Simulation summary

- α-cristobalite SiO2(101) at a hydroxyl coverage of 4.9 nm⁻² (one OH per silanol Si), reaction O-H* + InMe2(dmp) → O-InMe(dmp)* + CH4 (first ligand exchange; dmp = 3-dimethylaminopropyl), calculated in a cell of 1.63 square nanometers: transition-state theory on HSE06-D3(BJ)//r2SCAN+rVV10 with a ωB97M-V cluster correction (remark: r2SCAN+rVV10 missed its lab check on barriers) base-10 logarithm of the forward reaction rate constant (s⁻¹) from the adsorbed complex at 100 °C 3.3, base-10 logarithm of the forward reaction rate constant (s⁻¹) from the adsorbed complex at 200 °C 5.4, base-10 logarithm of the forward reaction rate constant (s⁻¹) from the adsorbed complex at 300 °C 6.8, base-10 logarithm of the forward reaction rate constant (s⁻¹) from the adsorbed complex at 400 °C 7.7
- NH2/NH-terminated β-Si3N4(0001) (6.0 and 6.0 nm⁻², respectively), reaction N-SiHCl2* + NH2 → N-SiCl2* + NH3 (hydrogen abstraction by a radical; following N-H* + SiHCl3 → N-SiHCl2* + HCl; the grafted Si is bonded to one NH of the surface), calculated in a cell of 1.50 square nanometers: transition-state theory on HSE06-D3(BJ)//r2SCAN+rVV10 (remark: not checked against measurements) base-10 logarithm of the forward reaction rate constant (s⁻¹) from the adsorbed complex at 300 °C 10.9, base-10 logarithm of the forward reaction rate constant (s⁻¹) from the adsorbed complex at 400 °C 11.0